Within LAK on r²SCAN geometries, an O atom (bonded to 1 In, 1 Ga and 2 Zn; 3.35 Å from the defect) at an O vacancy holding one H (charge +1; as H on metal; the missing O was bonded to 2 In and 1 Zn; nearest metals In at 1.9 Å, In at 2.0 Å, In at 3.2 Å, Zn at 3.4 Å and In at 3.4 Å) in amorphous InGaZnO4 of low density (5.53 g/cm³) (remark: such values missed their lab check; a learned potential made the glass; includes a lasting rearrangement of the glass; the sign means little, as η is near 1) is found to have a quadrupole coupling C_Q of ¹⁷O of -2.44 MHz.